Simulation summary

Crystal; Space group; Case; Method; Remark; Result
magnesium manganese fluoride (Mg2MnF6); #136; temperature: 300; r2SCAN; without scattering by spins; "largest principal value of the r2SCAN BTE lattice thermal conductivity tensor at 300 K 9.90 W/(m·K); average lattice thermal conductivity κL at 300 K without isotope scattering (Boltzmann transport equation, r2SCAN) 8.87 W/(m·K); aa component of the lattice thermal conductivity tensor at 300 K (BTE with r2SCAN force constants) 8.24 W/(m·K); phonon thermal conductivity along b at 300 K from r²SCAN Boltzmann transport calculations 8.24 W/(m·K); κph ∥ c (300 K, BTE, r2SCAN) 9.90 W/(m·K)"
silver magnesium fluoride (AgMg2F5); #63; -; r2SCAN; -; largest principal value of the r2SCAN BTE lattice thermal conductivity tensor at 300 K 4.47 W/(m·K)
ordered Hf0.875Ti0.125O2; #1; -; r2SCAN; -; largest principal value of the r2SCAN BTE lattice thermal conductivity tensor at 300 K 5.47 W/(m·K)
Li8GeO6; P63cm; -; r2SCAN; -; largest principal value of the r2SCAN BTE lattice thermal conductivity tensor at 300 K 7.63 W/(m·K)
GaAlAsP; #160; temperature: 300; r2SCAN; -; "largest principal value of the r2SCAN BTE lattice thermal conductivity tensor at 300 K 51.70 W/(m·K); average lattice thermal conductivity κL at 300 K without isotope scattering (Boltzmann transport equation, r2SCAN) 48.43 W/(m·K); τ_4ph⁻¹/τ_tot⁻¹ for heat-carrying modes (r2SCAN-BTE, T = 300 K) 8.2 %; thermal-conductivity-weighted median phonon mean free path at 300 K from r2SCAN BTE calculations 178.9 nm; aa component of the lattice thermal conductivity tensor at 300 K (BTE with r2SCAN force constants) 51.70 W/(m·K); phonon thermal conductivity along b at 300 K from r²SCAN Boltzmann transport calculations 51.70 W/(m·K)"
ZnSeO3; #62; -; r2SCAN; -; largest principal value of the r2SCAN BTE lattice thermal conductivity tensor at 300 K 2.19 W/(m·K)
magnesium tantalum nitride (Mg2TaN3); #36; temperature: 300, grain: 1; r2SCAN; -; "largest principal value of the r2SCAN BTE lattice thermal conductivity tensor at 300 K 37.55 W/(m·K); average lattice thermal conductivity κL at 300 K without isotope scattering (Boltzmann transport equation, r2SCAN) 34.45 W/(m·K); τ_4ph⁻¹/τ_tot⁻¹ for heat-carrying modes (r2SCAN-BTE, T = 300 K) 2.2 %; thermal-conductivity-weighted median phonon mean free path at 300 K from r2SCAN BTE calculations 184.7 nm; aa component of the lattice thermal conductivity tensor at 300 K (BTE with r2SCAN force constants) 31.39 W/(m·K); phonon thermal conductivity along b at 300 K from r²SCAN Boltzmann transport calculations 32.23 W/(m·K)"
CaGeTe2; #6; -; r2SCAN+rVV10; -; largest principal value of the r2SCAN BTE lattice thermal conductivity tensor at 300 K 5.27 W/(m·K)
RbNa2AsO4; #121; -; r2SCAN; -; largest principal value of the r2SCAN BTE lattice thermal conductivity tensor at 300 K 2.52 W/(m·K)
Y7Cu3Te12; P1; -; r2SCAN+rVV10; -; largest principal value of the r2SCAN BTE lattice thermal conductivity tensor at 300 K 1.91 W/(m·K)
cadmium zinc telluride (Cd2ZnTe3); #9; -; r2SCAN+rVV10; -; largest principal value of the r2SCAN BTE lattice thermal conductivity tensor at 300 K 4.24 W/(m·K)
rubidium zinc gold sulfide (RbZnAuS2); #67; -; r2SCAN; -; largest principal value of the r2SCAN BTE lattice thermal conductivity tensor at 300 K 1.22 W/(m·K)